Within PBEsol, Ta3CN2 (space group No. 38) (+0.5% biaxial strain parallel to (010)) is found to have a longest distance from N to its first shell of neighbours of 2.177 Å and a strain normal to the (010) plane of -0.344 %.
Within PBE, ordered MgS0.8Se0.2 (space group No. 160) is found to have a density of 2.296 g/cm³, a mean distance to the nearest neighbour of 2.474 Å, a lattice constant a of 4.065 Å, a lattice constant c of 49.85 Å and a mean distance from the Mg site to its 4 nearest neighbours of 2.491 Å.